Q: What does HSE06 give for LiY<sub>7</sub>Cu<sub>16</sub>O<sub>32</sub> [P1]?
A: The cell volume per atom is 10.8 Å^3/atom.

Q: What does PBEsol give for NbCoAl [Cmcm]?
A: The net spin moment is 0.00 μB/atom.